First-principles data

Within r²SCAN + T-matrix and Boltzmann transport, P_{B} in zinc-blende BAs (neutral, 1e20 defects/cm³) (remark: this method missed its lab check; rough, as its electronic state depends on the k-points) is found to have a mean phonon-defect scattering rate from the mass change alone (1.5 THz) of 0.017 ns⁻¹, a mean phonon-defect scattering rate from the mass change alone (2 THz) of 0.057 ns⁻¹, a mean phonon-defect scattering rate from the mass change alone (3 THz) of 0.37 ns⁻¹, a mean phonon-defect scattering rate from the mass change alone (4 THz) of 2.0 ns⁻¹, a mean phonon-defect scattering rate from the mass change alone (6 THz) of 4.2 ns⁻¹ and a mean phonon-defect scattering rate from the mass change alone (8 THz) of 1.1 ns⁻¹. Within B2GP-PLYP-D3(BJ)//ωB97X-D3(BJ), the gas-phase dissociative ionization e⁻ + InMe(NEtMe) → In(NEtMe) + CH3⁺ + 2 e⁻ (remark: not checked against measurements) is found to have a thermochemical threshold energy at 0 K of 10.44 eV. Within PBEsol ΔSCF on r²SCAN+rVV10 geometries, a C atom (bonded to 3 H and Si; one of 6 alike) of intact adsorbed SiMe3(NHSiMe3) on hydroxylated (-111) face of monoclinic-phase ZrO2 bearing 4.5 bridging OH groups per square nanometer (coverage 0.75 per nm²) (remark: not checked against measurements; a bond of the surface opens) is found to have a core-level C 1s binding-energy shift (relative to C bonded to 3 H and Si in gaseous SiMe3(NHSiMe3)) of -0.43 eV. Within transition-state theory on r²SCAN+rVV10, the reaction Si-Si + HF → Si-F + H-Si of one molecule with one Si-Si bond in amorphous Si40O70 cell representing SiOₓ at x = 1.75 (at one 2.35 Å bond picked for a low product, with the attacked Si bonded to 3 O and 1 Si, and the leaving Si to 3 O and 1 Si at angles of 106°, 111° and 113° to the bond) (remark: not checked against measurements; the glass is a bond-switching model; other bonds change too; no tunnelling or back reaction) is found to have a log10 of the prefactor in s⁻¹ (including the zero-point term, 900 °C) of 12.4. Within r²SCAN, platinum on a rhodium site at a coherent twin boundary (CTB) on (111) in cubic Rh (Fm-3m, no. 225) is found to have a Bader charge of Pt (on the site nearest the fault plane) of -0.33 e, a distance from Pt to its nearest atom (on the site nearest the fault plane) of 2.703 Å, a Bader charge of Pt (far from the fault) of -0.32 e, a distance from Pt to its nearest atom (far from the fault) of 2.706 Å and a relaxation volume (far from the fault) of 1.6 Å³. an isolated pair of neutral Cl and Zn atoms (lowest electronic state found, relative to the separate atoms) was studied in scalar-relativistic CCSD(T) (remark: not checked against measurements), where its interaction energy (1.1 Å apart) equals 45.65 eV, its interaction energy (1.2 Å apart) equals 29.15 eV, its interaction energy (1.3 Å apart) equals 18.02 eV, its interaction energy (1.4 Å apart) equals 10.54 eV, its interaction energy (1.5 Å apart) equals 5.609 eV and its interaction energy (1.6 Å apart) equals 2.410 eV. Within DD-PBE0, the N-for-O substitution in amorphous In-Ga oxide with 1 In to every 1 Ga (at an O site originally bonded to Ga at 1.82 Å, Ga at 2.01 Å, In at 2.16 Å, In at 2.20 Å) (remark: a learned potential made the glass; not checked against measurements, and a related check on crystals missed; one site in one model; includes a lasting rearrangement of the glass) is found to have a transition level below conduction band (+1/-1) of 0.53 eV and a transition level above valence band (+1/-1) of 2.97 eV. Within scalar-relativistic r²SCAN, a free pair of neutral selenium and krypton atoms (lowest electronic state found, classical scattering by the repulsive part of the potential, Se striking Kr at rest, by laboratory energy) (remark: not checked against measurements) is found to have a nuclear stopping cross section (at 194 eV) of 440 eV Å², a nuclear stopping cross section (at 583 eV) of 797 eV Å², a nuclear stopping cross section (at 1942 eV) of 1410 eV Å² and a nuclear stopping cross section (at 5827 eV) of 2220 eV Å². an In DB (neighbors: 2 P, 1 O) near the Al2O3/InP(001) interface (In-terminated InP) (0.4 Å into the InP from interface 2, the lower cation-terminated (001) face of InP against Al2O3, total charge 0, reaction: among the atoms of In• + HF, a step that breaks In-O, In-O, Al-O and O-H and forms In-O, In-O, In-O and O-H) was studied in r²SCAN+rVV10 (remark: one path at one site in one model; not checked against measurements), where its reaction energy from separated reactants to separated products equals 0.61 eV. the gas-phase reaction MoO2Cl2 + NH3 → MoO2Cl(NH2) + HCl was studied in PBE0-D3(BJ) (remark: not checked against measurements), where its reaction enthalpy at 298 K equals 42.0 kJ/mol and its reaction entropy at 298 K and 1 bar equals 0 J/(mol K). An O atom (bonded to 4 In; 3.34 Å from the defect) at interstitial H (charge -1; as H on metal; nearest metals In at 1.8 Å, In at 2.1 Å, In at 2.8 Å, In at 2.8 Å and In at 2.8 Å) in amorphous InGaZnO_x (In/Ga/Zn molar ratio 10/1/1) was studied in r²SCAN (remark: not checked against measurements; a learned potential made the glass; usually not the lowest form at this charge; without the cell's charged background, about 0.2 eV higher per unit of positive charge; with the core hole its sign may differ), where its initial-state O 1s binding-energy shift (relative to its element's mean in the defect-free film) equals 0.16 eV and its initial-state O 1s binding-energy shift (relative to the same atom without the defect) equals -0.11 eV. Within r²SCAN+rVV10//rev-vdW-DF2, atomic H adsorbed on Ru(0001) precovered with 2.5 chd per nm² (1.59 nm² cell, chd: 1,3-cyclohexadiene) (remark: the same calculation in rev-vdW-DF2 missed its lab check on clean surfaces) is found to have a formation energy (against H2(g)) of -0.59 eV. Within r²SCAN+rVV10, atomic N adsorbed on hydroxylated β-Ga2O3(010), with 5.8 terminal OH and 5.8 bridging OH per nm² (coverage 0.73 per nm²) (remark: at best metastable, as a reacted form is lower in r2SCAN+rVV10; a bond of the surface opens) is found to have a deformation energy of the surface of 3.83 eV, an interaction energy of the deformed adsorbate and surface of -5.01 eV, a nonlocal dispersion term of the adsorption energy of -0.11 eV, a zero-point energy change on adsorption of 0.12 eV and a highest harmonic wavenumber of the adsorbate of 1168 cm-1. interstitial C at the coincidence interface of C54 TiSi2(001) with Ta-terminated WC-type TaN(0001) (one solute atom per 1.38 nm², matched at 7:19 surface cells, rotated by 4.2°, TaN strained by -1.2% and -1.8%, with a the shortest axis and c the longest) was studied in r²SCAN (remark: this method missed its lab check; an idealized interface, with no sites tried inside the TaN; the host has moments that may be an artifact; the conductor would break within itself first), where its Rice-Wang change in the work of separation per solute atom (negative if embrittling) (solute on the TiSi2 fracture surface) equals -0.25 eV and its change in the work of separation per area (solute on the TiSi2 fracture surface) equals -0.03 J/m². Within unimolecular rate theory on CCSD(T)//PBE0-D3(BJ), gaseous CH2CNH (10 Pa in 100 Pa of N2) (remark: the same calculation in ωB97M-V missed its lab check on main-group rates; faster routes may be missing) is found to have a log10 of an upper bound on the total one-step unimolecular decomposition rate in s⁻¹ (100 °C) of -25.5, a log10 of an upper bound on the total one-step unimolecular decomposition rate in s⁻¹ (200 °C) of -17.3, a log10 of an upper bound on the total one-step unimolecular decomposition rate in s⁻¹ (300 °C) of -11.9, a log10 of an upper bound on the total one-step unimolecular decomposition rate in s⁻¹ (400 °C) of -8.3 and a temperature at which an upper bound on the total one-step unimolecular decomposition rate reaches 0.01 s⁻¹ of 695 °C. Within optB88-vdW//rev-vdW-DF2, CHCCHCC/NiAl(110) with mixed Al/Ni termination (remark: the same calculation in rev-vdW-DF2 missed its lab check) is found to have a formation energy (against CH4(g) and H2(g)) of 7.88 eV. Zr_{Zn} in zinc-blende ZnSe (F-43m, no. 216) was studied in DD-RSH-CAM, where its emission width at 300 K (hole capture at charge +1) equals 0.33 eV. the gas-phase ion-pair formation e⁻ + Hthd → (CH3)3CCCHC(O)C(CH3)3⁺ + OH⁻ + e⁻ (parent molecule: 2,2,6,6-tetramethyl-3,5-heptanedione (enol)) was studied in r²SCAN-D4//ωB97X-D3(BJ) (remark: not checked against measurements), where its thermochemical threshold energy at 0 K equals 10.26 eV. surface-bound CH3C on the Ni-terminated (100) plane of delta-phase Ni2Si (unit-cell axes b < a < c) (1.05 nm² cell) was studied in optB88-vdW//rev-vdW-DF2 (remark: not checked against measurements; the surface itself rearranges; lies above a mixture of thinner and denser layers in rev-vdW-DF2), where its mean formation energy per adsorbate (5.7 per nm², against CH4(g) and H2(g)) equals 2.42 eV. Within r²SCAN, B-substituted wurtzite AlN (2.08% cation-site substitution) (stress-free, one quasi-random Al47BN48 cell, single domain) (remark: not checked against measurements) is found to have an elastic constant C11 of 410 GPa, an elastic constant C12 of 139 GPa, an elastic constant C13 of 106 GPa, an elastic constant C33 of 387 GPa and an elastic constant C44 of 124 GPa. Within GGA-PBEsol, H_{i} diffusion in 4H-SiC (path: the lowest for long-range travel within one plane, charge -1) (remark: not checked against measurements) is found to have a migration barrier of 2.29 eV. Within rev-vdW-DF2//r²SCAN+rVV10, the reaction AsH3(g) → AsH2* + H* (dissociative adsorption) at the two atoms of one dimer (bare Si and bare Si) on adsorbate-free Si(001)-2×1 with one Ga atom on the nearest crystallographically similar top site not bonded to the site (2.36 nm² cell) (remark: r2SCAN+rVV10 missed its lab check on barriers) is found to have an activation barrier (from the adsorbed state) of 0.52 eV, a transition-state energy (relative to the separated reactants) of -0.22 eV and a reverse barrier of 2.05 eV. Within HSE06 (relaxed in HSE06), oxygen vacancy (V_O) in a-InGaZnO4 (168-atom sample no. 2) (remark: a learned potential made the glass; not checked against measurements) is found to have a long-range migration barrier from the deepest site (charge +2) of 1.24 eV. The initial uptake of (ethylcyclopentadienyl)(pyrrolyl)ruthenium after the inhibitor acetylacetone (enol) (100 Pa; a layer with a one-molecule gap in each cell wherever it stays) on bare Ru(0001) versus methylated amorphous SiO2 (SiOCH model) with 2.8 Si-CH3 per nm² and 1.4 OH per nm² (precursor at 10 Pa) was studied in transition-state theory on optB88-vdW//r²SCAN+rVV10 (no better than guessing on published processes) (remark: r2SCAN+rVV10 missed its lab check on sticking probabilities; first steps on ideal surfaces, not a film's selectivity; one patch of a glass that a learned potential made; the slab may have a lower form; this approach missed its lab check on selectivity; uptake on Ru(0001) is rough), where its log10 of the uptake rate on Ru(0001) over that on SiOCH (150 °C) equals 10.0. Within r²SCAN, a single silicon atom adsorbed on the lutetium-terminated (010) face of LuSi in the CrB structure (ideal cut, lowest-energy termination) (remark: this method missed its lab check on pure metals' adatoms; this ideal face wouldn't be stable in equilibrium) is found to have a migration barrier (along [001]) of 1.29 eV and a migration barrier (across [001]) of 2.19 eV. Within rev-vdW-DF2, one boron atom incorporated on the cobalt sublattice of CoAl at 0.2 Å below the Al/Co-terminated (110) face (remark: this method missed its lab check on pure metals) is found to have a substitution energy (B taken from gaseous BH3 minus 3/2 H2, Co returned to ferromagnetic solid Co) of 0.44 eV. Within RPBE, S diffusion along the coincidence interface of Cu(111) with β-Si3N4(0001) (matched at 9:1 surface cells, rotated by 0°, Si3N4 strained by -0.3% and -0.3%) (remark: the same calculation in r2SCAN missed its lab check; an idealized interface; may depend on the cell's width) is found to have an activation energy including any defect formation (along [-101]) of 1.29 eV, an activation energy including any defect formation (along [1-21]) of 1.29 eV, an activation energy in the easiest direction minus the bulk's of 0.00 eV and an activation energy in the easiest direction minus the bulk's, plus the segregation energy of -1.06 eV. An ordered monolayer of the carboxylic acid C12H22O2 (R-COOH → RCOO* + H*, R = undec-10-enyl, H* on a surface anion) on pristine (111) face of Cu2O (4.84 molecules per nm², 3 per cell) was studied in optB88-vdW on rev-vdW-DF2 geometries (remark: this kind of calculation missed its lab check; such changes were mostly too negative; a non-stoichiometric surface may be more stable; not every molecule is bonded to the surface; protons moved, so the layer isn't quite the equation's product; includes a rearrangement of the surface), where its change in work function on coating (the step in the vacuum level, with no band bending) equals -0.75 eV. Within optB88-vdW//rev-vdW-DF2, the decomposition of SiH2Cl2* to SiH2Cl* + Cl* on the Co/Si termination of CoSi(100) in the presence of preadsorbed cobalt (20.5 atoms/nm²) (1.17 nm² cell) (remark: not checked against measurements; it may split as it lands; an adsorbed state may be short-lived) is found to have a reaction energy (each species adsorbed separately) of -2.16 eV. The reaction RuCpEt(CO)2 → Ru(C5H5)Et(CO)* + CO* (RuCpEt(CO)2 = dicarbonyl(cyclopentadienyl)(ethyl)ruthenium) on clean (001) surface of C54-TiSi2 (1.57 nm² cell) was studied in rev-vdW-DF2//r²SCAN+rVV10 (remark: r2SCAN+rVV10 missed its lab check on barriers; a higher saddle may lie on the way; other bonds change too; the slab has a lower form), where its transition-state energy (relative to the separated reactants) equals -2.43 eV. the noncentrosymmetric orthorhombic Pca2₁ polymorph of HfO2 ((011) film at -3% biaxial strain, single domain, axis 1 the long one and 3 along the polarization as counted from fluorite) was studied in r²SCAN (remark: not checked against measurements), where its piezoelectric constant e33 equals -1.34 C/m², its piezoelectric constant e31 equals -0.86 C/m², its piezoelectric constant e32 equals -1.19 C/m², its piezoelectric constant e15 equals 0.05 C/m² and its piezoelectric constant e24 equals 0.93 C/m². Within HSE06 ΔSCF on r²SCAN geometries, an O atom (of a hydroxyl; neighbours Zn at 1.98 Å (which has 3 O), In at 2.21 Å (6 O), In at 2.23 Å (6 O); H at 1.015 Å; 1.01 Å from the defect) at an O vacancy holding two H (charge +2; as one H on metal and a hydroxyl; the missing O was bonded to 1 In, 1 Ga and 1 Zn; nearest metals Zn at 1.7 Å, Ga at 2.0 Å, In at 2.8 Å, Zn at 3.3 Å and Zn at 3.3 Å) in amorphous InGaZnO_x (In/Ga/Zn molar ratio 5/1/6) (remark: a learned potential made the glass; without the cell's charged background, about 0.2 eV higher per unit of positive charge) is found to have a core-level O 1s binding-energy shift (relative to its element's mean in the defect-free film) of 1.47 eV.